Simulation summary

We ran GW (G₀W₀@HSE06) on cubic spinel germanium(IV) nitride and found that its calculated electronic band gap is 3.63 eV.